* Cd3Tb (P63/mmc): DFT (r2SCAN) rigidity modulus 21 GPa, elastic modulus 56 GPa
* beta-zirconium nitride bromide: hybrid DFT (HSE06) theoretical E_g (direct) 3.06 eV, theoretical energy gap including spin-orbit interaction 2.34 eV
* ordered AgIn0.5Ga0.5O2 (P-3m1): DFT (r2SCAN) formation energy per atom -1.28 eV per atom
* Rb3Br2Cl (P-3m1): r2SCAN+rVV10 formation energy per atom -2.08 eV per atom
* MgTl2Te2 (Ibam): DFT (r2SCAN) formation energy per atom -0.61 eV per atom
* ZnTa4B(1 1 2) surface (P4/nbm): DFT (r2SCAN) surface energy σ 2.88 J/m²
* weberite-type NbGd3O7(0 1 1) surface (Cmcm): r2SCAN+rVV10 (remark: the crystal distorts in a learned potential) semi-local DFT electron affinity (EA) 3.06 eV, ionization energy (IE) calculated with a semilocal XC functional 6.26 eV
* ordered Hf0.75Zr0.25N (Pm-3m): DFT (r2SCAN) compression modulus 278 GPa
* CsHf2As3O12 (R-3c): DFT (r2SCAN) density 5.15 g/cm³, energy above the lowest-energy combination of other phases -43 meV per atom, cohesive energy per atom 5.43 eV per atom
* Pt3Te2(10-10) surface (R32): DFT (r2SCAN) surface energy σ 0.73 J/m²
* ThYN2 (P4/mmm): DFT (r2SCAN) area fraction of {001} facets in the Wulff shape 29.1 %
* Fe2YB6 (Immm): DFT (r2SCAN) rigidity modulus 169 GPa, elastic modulus 400 GPa
* W7Mo (Im-3m), dilute Ni solute: DFT (PBEsol) solution energy of Ni relative to its pure element 1.02 eV, solution enthalpy ΔH_sol of Ni at the solid solubility limit 1.21 eV, volume change per Ni solute atom -3.8 Å³
* SrAcAl (P63/mmc), (11-22) surface: DFT (r2SCAN) surface energy σ 0.77 J/m²
* HoBi7Zn16V8O48 (P1): DFT (r2SCAN) density 6.20 g/cm³, energy above the lowest-energy combination of other phases 17 meV per atom
* Cu3AsTe4 (I-42m), neutral Te vacancy: r2SCAN+rVV10 net moment change per monovacancy (ΔM_vac) 0.00 μB